First-principles data

zirconium nitride bromide [R3̄m] by hybrid DFT (HSE06) → calculated energy band gap 2.36 eV
Zr3RhAl3Ge2 [P-62m] by DFT (r2SCAN) → calculated energy band gap 0.00 eV